Ta in Im-3m, substitutional Ar on the Ta site at the 1/2⟨111⟩ edge dislocation, Burgers vector 1/2⟨111⟩, line along ⟨112⟩, glide plane (110), one defect per 8.0 Å of line by GGA-PBEsol -> Ar nearest-neighbour distance in bulk 2.60 Å, Löwdin atomic charge on Ar (bulk) 0.54 e